Simulation summary

Calculations on HgIn₄I₂Cl₂ (C2/m, no. 12) with r²SCAN+rVV10 yield a hole mass 6° off the c-axis of 0.13 m_e, a m*_h,b of 0.17 m_e and a hole effective mass m_h* at 6° from the (100) normal of 4.3 m_e.
Calculations on CsNpO₂(CO₃) (P6₃/mmc, no. 194) with r²SCAN yield an ab-plane effective electron mass of 34 m_e.
Calculations on Ti4V2Mo (R-3m) with r²SCAN yield a magnetization M of 0.0 μB/atom.
Calculations on Mg3Ni (Pnma) with r²SCAN yield a mean Bader atomic volume of magnesium of 8.6 Å3 and a mean Bader atomic volume of nickel of 48.0 Å3.
With r²SCAN+rVV10, we obtain for Y4NCl6 (Pbam) a heat of formation of -2.4 eV per atom.
Calculations on MgZrRhPd (F-43m) with r²SCAN yield a CIE 1976 lightness of 70, a CIE a* of 1, a CIELAB b* of -3 and a chroma in the CIE L*a*b* colour space of 3.
With r²SCAN+rVV10, we obtain for Ba₂CuSb₂ (C2/m, no. 12) a bandgap calculated with spin–orbit coupling (SOC) of 0.00 eV.
Calculations on Ti₃Se₂S₄ (P3m1, no. 156) with r²SCAN+rVV10 yield a K/G of 1.43, a longitudinal speed of sound of 4.42 km/s, a transverse elastic wave velocity v_t of 2.66 km/s, an average sound velocity of 2.94 km/s, a Debye temperature θ_D of 321 K and a minimum lattice thermal conductivity of 0.73 W m⁻¹ K⁻¹.
With r²SCAN, we obtain for Y2PdGa2 (C2/m) a shear modulus μ of 39.4 GPa, a Young's modulus E of 103 GPa, a Poisson's ratio σ of 0.30, a density ρ of 6.56 g/cm³, a modulus of hydrostatic compression of 86.4 GPa and a universal anisotropy index (5G_V/G_R + K_V/K_R − 6) of 0.37.
Calculations on CsBaNbSe4 (P21/m) with r²SCAN+rVV10 yield an energy separation ΔE to the next valence band of 0.08 eV.
With r²SCAN shifted to the HSE06 gap, we obtain for BaLaON (Pmc2₁, no. 26) a long-wavelength index of refraction of 2.24, an electronic dielectric constant of 5.03, an index of refraction at 589 nm of 2.42, a zero-frequency electronic birefringence Δn(0) of 0.091, a 589 nm birefringence of 0.133 and an energy at which direct absorption first reaches 1 per micrometre of 2.51 eV.
With r²SCAN, we obtain for Ca2Rh2Al3 (C2/m) a real part of the dielectric function at 633 nm of -3.4 and an imaginary permittivity ε″ at 633 nm of 9.3.
With r²SCAN+U+rVV10, we obtain for RbCu₂ZrCl₈ (P1̄, no. 2) a Cu quadrupolar coupling magnitude of 36.1 MHz, a position of the highest-frequency peak in the copper NQR spectrum of 18.5 MHz, a principal EFG component V_zz at the Zr site of -7.96 ×10²¹ V/m², a Zr quadrupolar asymmetry parameter η_Q of 0.25, a Zr quadrupolar coupling magnitude of 33.9 MHz and a position of the highest-frequency peak in the zirconium NQR spectrum of 10.0 MHz.
Calculations on TbPtP (P-6m2) with r²SCAN yield a stiffness coefficient c11 of 250 GPa, a stiffness coefficient c12 of 157 GPa, a stiffness coefficient c13 of 85.0 GPa, a stiffness coefficient c33 of 162 GPa and a stiffness coefficient c44 of 57.1 GPa.
With r²SCAN+rVV10, we obtain for C12H8Br2CoN4 (P-1) a stiffness coefficient c24 of 1.2 GPa, a stiffness coefficient c25 of -1.2 GPa, a stiffness coefficient c26 of -0.5 GPa, a stiffness coefficient c34 of 1.7 GPa, a stiffness coefficient c35 of -6.2 GPa and a stiffness coefficient c36 of -0.1 GPa.
With r²SCAN, we obtain for CaNi₂Ga₂ (P4/nmm, no. 129) a shear modulus μ of 23.8 GPa, a Young's modulus E of 66.0 GPa, a Poisson's ratio σ of 0.39, a density ρ of 6.01 g/cm³, a modulus of hydrostatic compression of 97.1 GPa and a universal anisotropy index (5G_V/G_R + K_V/K_R − 6) of 2.1.
Calculations on Fe₃Ir (Immm, no. 71) with r²SCAN yield an absorptive part of the interband relative permittivity at 0.5 eV of 52, an absorptive part of the interband relative permittivity at 0.75 eV of 43, an absorptive part of the interband relative permittivity at 1 eV of 35, an absorptive part of the interband relative permittivity at 1.25 eV of 32, an absorptive part of the interband relative permittivity at 1.5 eV of 27 and an absorptive part of the interband relative permittivity at 2 eV of 21.
With HSE, we obtain for TlAgCoCl4 (I-4) a max. abs. magnetic moment per Co atom (within atomic spheres) of 2.62 μB.
Calculations on Ba₂Ca₂Ga₃ (C2/m, no. 12) with r²SCAN yield a mean Bader atomic volume of barium of 36.6 Å3, a mean Bader atomic volume of calcium of 19.0 Å3 and a mean Bader atomic volume of gallium of 42.1 Å3.
Calculations on Y₂Pt₃P (Fmmm, no. 69) with r²SCAN yield an absorptive part of the interband relative permittivity at 0.5 eV of 56, an absorptive part of the interband relative permittivity at 0.75 eV of 52, an absorptive part of the interband relative permittivity at 1 eV of 48, an absorptive part of the interband relative permittivity at 1.25 eV of 39, an absorptive part of the interband relative permittivity at 1.5 eV of 25 and an absorptive part of the interband relative permittivity at 2 eV of 18.
Calculations on SrNdAl₃O₇ (Cmm2, no. 35) with r²SCAN yield a heat of formation of -3.4 eV per atom.
Calculations on PdAu₂Zn₇ (P3m1, no. 156) with r²SCAN yield an absorptive part of the interband relative permittivity at 3 eV of 7.7 and an absorptive part of the interband relative permittivity at 5 eV of 4.3.
Calculations on Nb₂VMn₅B₂ (P4/mbm, no. 127) with r²SCAN yield a Bader partial charge averaged over Nb sites of 1.05 e, a Bader partial charge averaged over V sites of 0.64 e, a Bader partial charge averaged over Mn sites of -0.10 e and a Bader partial charge averaged over B sites of -1.13 e.
With r²SCAN, we obtain for CaAg6Sn2 (P4/mmm) a bulk modulus K of 70 GPa.